First-principles data

DFT (PBEsol) gives a V_Nb⁰ center (next to 7 Nb and 1 Ta) in Ta3Nb8 (C2/m, No. 12) (33-atom cell) an average DOS within approximately ±0.4 eV of the Fermi level of 1.317 states/eV per atom. PET-OMat-S (machine-learned potential) gives a V_Co⁰ center in RhCo2Ni3Al6 (P4/mmm, No. 123) (48-atom cell, from the pure elements) an energy of formation of 1.17 eV. r2SCAN meta-GGA predicts that a V_Y⁰ center in yttrium nickelate (R-3c, No. 167) (40-atom cell, from the pure elements) (remark: doubtful: the cell's symmetry or starting geometry may have kept it from a lower structure) has an energy of formation of 11.55 eV. vdW-DF3-opt1 predicts that a (110)-oriented LaYAl2 surface (P4/mmm, No. 123) (15.5 Å film) has a vacuum work function of 3.23 eV. DFT-LDA predicts that Ag3AsSe4 (P-43m, No. 215) has an average DOS within approximately ±0.4 eV of the Fermi level of 0.450 states/eV per atom. DFT (PBEsol) gives a neutral Ge vacancy (site 5 of 7) in Ge13C (I-4m2) (28-atom cell) an average DOS within approximately ±0.4 eV of the Fermi level of 0.235 states/eV per atom. HSE06 hybrid DFT predicts that ordered MnCo4Al2.5In0.5 (P2/m, No. 10) (remark: doubtful: it includes the strain energy of another functional's geometry) has a ΔE_f of -0.26 eV per atom. BLYP gives a V_Mo⁰ center in Ba2MoO4 (I4/mmm, No. 139) (35-atom cell) an average DOS within approximately ±0.4 eV of the Fermi level of 0.320 states/eV per atom. HISS gives the (100) surface of Pb5SSe2Te2 (I4mm) (9.3 Å film) an EA of 3.63 eV. HSE06 hybrid DFT predicts that a neutral Te-on-P antisite in CoPTe (Pmn21) (24-atom cell, from the pure elements) (remark: doubtful: it includes the strain energy of another functional's geometry) has an energy of formation of 1.32 eV. r2SCAN meta-GGA gives HfTi4C2N3 (R3m, No. 160) a lattice parameter a of 3.069 angstrom and a cell length c of 37.51 angstrom. PET-OMAD-S (machine-learned potential) predicts that Ga2NbPO8 (P-4, No. 81) has a cell volume per atom of 18.2 Å³ per atom. DFT (PBEsol) predicts that a (10-10)-oriented film of YAgSn (about 8 Å thick, with Au for the outermost Ag) has an average nearest-neighbor distance of 2.852 angstrom, a z_max − z_min of the atomic positions of 6.835 angstrom and a distance from a substituted site to the nearest host atom in the film of 2.753 angstrom. r2SCAN meta-GGA gives an atomically thin sheet of Ac2SnAt2 a lattice parameter a of 4.867 angstrom and a z_max − z_min of the atomic positions of 7.978 angstrom. r2SCAN meta-GGA gives a Te_Sb center in LaGaSbBi (C2221, No. 20) (10% Te) a lattice parameter a of 4.486 angstrom, a cell length b of 23.17 angstrom, a cell length c of 4.488 angstrom, a doped-site bond distance d_avg, averaged over the 2 nearest neighbours of 3.007 angstrom and a change in average atomic volume of 0.103 %. BEEF-vdW gives a Ge_Li⁰ center (site 2 of 2) in Li2PbGeCl6 (R3, No. 146) (40-atom cell, from the pure elements) (remark: doubtful: it includes the strain energy of another functional's geometry) an energy of formation of 4.67 eV. r2SCAN meta-GGA predicts that a neutral Nb vacancy (site 1 of 2) in Nb4AlC2As (P-6m2) (32-atom cell) has an average DOS within approximately ±0.4 eV of the Fermi level of 0.362 states/eV per atom. DD-PBE0 predicts that an In_Al⁰ center in ordered In0.75Al0.25As (Amm2, No. 38) (32-atom cell) has a calculated largest energy gap near the Fermi level of 0.506 eV and a calculated HOMO-LUMO energy gap ΔE_HL of 0.506 eV. DFT-LDA predicts that a Pb_Ag center in silver indium selenide (R-3m, No. 166) (25% Pb) has a calculated HOMO-LUMO energy gap ΔE_HL of 0.000 eV. DFT (PBEsol) gives the (001) surface of YInGaN3 (P21) (10.6 Å film) a calculated E_g^dir of 1.291 eV. r2SCAN meta-GGA predicts that BeAl6P2As5 (C2, No. 5) (far pair) has a lattice parameter a of 5.546 angstrom, a cell length b of 38.93 angstrom, a cell length c of 5.546 angstrom and a minimum distance between the two beryllium atoms of 6.647 angstrom. HSE12s predicts that Y5Ge3 (P63/mcm, No. 193) has an average DOS within approximately ±0.4 eV of the Fermi level of 0.449 states/eV per atom. GAM gives AgNiPd3Sn (R3m, No. 160) (remark: doubtful: the cell and its end members may not have kept one structure) a ΔE_mix vs. F-43m AgNi4Sn and F-43m AgPd4Sn of 4.016 meV atom⁻¹. DFT-LDA predicts that LiTaCoAl (F-43m, No. 216) has a calculated largest energy gap near the Fermi level of 0.857 eV and a calculated HOMO-LUMO energy gap ΔE_HL of 0.857 eV. DFT (PBEsol) gives a (110)-oriented BaCuSn surface (C2/m, No. 12) (12.4 Å film) an average nearest-neighbor distance of 2.744 angstrom, a vertical distance between the film's topmost and bottommost nuclei of 11.18 angstrom and a separation of the closest pair of atoms of 2.427 angstrom. TPSS predicts that a V_F⁰ center in SrSnF6 (P312, No. 149) (24-atom cell, from the pure elements) (remark: doubtful: it includes the strain energy of another functional's geometry) has an energy of formation of 4.73 eV. r2SCAN meta-GGA gives Zn3Al (P4/mmm) an average DOS within approximately ±0.4 eV of the Fermi level of 0.294 states/eV per atom. DFT (PBEsol) predicts that a (001)-oriented V3SiC surface (Pnma, No. 62) (11.1 Å film) (remark: doubtful: the k-mesh, or the interpolation on it, may be too coarse) has a vacuum work function of 4.28 eV. PET-MAD-S 1.6 (machine-learned potential) predicts that scheelite-type yttrium arsenate (I41/a, No. 88) has a shear modulus (VRH average) of 77.67 GPa, a VRH Young's modulus of 199.5 GPa, an elastic stiffness coefficient c11 of 273.4 GPa, an elastic stiffness coefficient c12 of 127.0 GPa, an elastic stiffness coefficient c13 of 94.06 GPa and an elastic stiffness coefficient c33 of 223.9 GPa. OFR2 gives hP16-tungsten triboride (P63/mmc, No. 194) an average DOS within approximately ±0.4 eV of the Fermi level of 0.090 states/eV per atom. r2SCAN meta-GGA gives a V_Na⁰ center in sodium chromate (I-42m, No. 121) (28-atom cell) an avg. 1NN radial relaxation around the defect (+ outward, − inward) of 0.541 angstrom and a largest displacement of a host atom of 0.824 angstrom. vdW-DF3-opt2 gives a (11-20)-oriented ordered CdS0.4Se0.6 surface (R3m, No. 160) (8.5 Å film) an EA of 4.62 eV.